Simulation summary

r²SCAN+U run on Ti4Ni15O24 in P-3m1 finished: calculated band gap = 1.69 eV
r²SCAN run on ordered Hf0.75Zr0.25N in P63/mmc, (10-13) surface plane finished: surface energy = 2.12 J/m2
r²SCAN+rVV10, from the optical spectrum run on SnPd5Se2 in I4/mmm finished: plasma energy of the free electrons = 3.07 eV
Boltzmann equation in the hybrid HSE06 run on WNa3N3 in Cc finished: share of the lattice thermal conductivity that is tunnelling between modes at 300 K by the Boltzmann equation in HSE06 = 30.04 %, ratio of the best direction's lattice thermal conductivity to the worst's at 300 K by the Boltzmann equation in HSE06 = 1.49, lattice thermal conductivity in its worst direction at 300 K by the Boltzmann equation in HSE06 = 1.12 W/(m K), mean width of the phonons, as a share of their frequency, at 300 K by the Boltzmann equation in HSE06 = 4.87 %, mean lattice thermal conductivity in HSE06 at 300 K = 1.41 W/(m K)
r²SCAN, Reuss's bound at 300 K run on Sc3S4 in I4/mmm finished: Reuss bulk modulus at 300 K by r2SCAN = 84.4 GPa
isotropic Eliashberg theory in r²SCAN run on face-centered tetragonal In finished: superconducting temperature by isotropic Eliashberg theory in r2SCAN, with any correction for spin-orbit coupling = 4.2 K
r²SCAN run on Mn3Ir in P63/mmc, (0001) surface finished: surface energy = 1.76 J/m2
r²SCAN+rVV10 run on Ni4RbAs3 in P4/mmm finished: net magnetic moment = 0.00 μB/atom
r²SCAN run on K2NdAs5O15 in Cc finished: formation energy = -1.74 eV/atom
r²SCAN run on AlCe3 in Pm-3m finished: net magnetic moment = 0.96 μB/atom
r²SCAN+DMFT at 600 K with a fixed double counting run on MnCoGa in P-3m1, double counting: fixed, bands: r2scan, kelvin: 600 finished: resistivity's change with a tenth of the assumed scattering rate = 4 %, paramagnet's power factor at 600 K by DMFT = 0.4 μW/(cm K²), paramagnet's electronic thermal conductivity at 600 K by DMFT = 7.9 W/(m K)
r²SCAN run on Hg2GeSiAs4 in I-4 (remark: only rough, in a semimetal) finished: ratio of the second-greatest to the greatest of the three principal plasma energies = 0.47